Crystal  Space group  Functional  Remark  Result
Ir3Ag2Cu  P3m1  GGA-PBE  -  density 15.63 g/cm³; mean distance to the nearest neighbour 2.715 Å; lattice constant a 2.756 Å; lattice constant c 27.66 Å; mean distance from the Ir site to its 12 nearest neighbours 2.771 Å
Ca2CrO2Cl2  I4/mmm  GGA-PBEsol  not the ground state  density 3.466 g/cm³; mean distance to the nearest neighbour 2.335 Å; lattice constant a 3.910 Å; lattice constant c 14.73 Å; mean distance from the Cr site to its 4 nearest neighbours 1.955 Å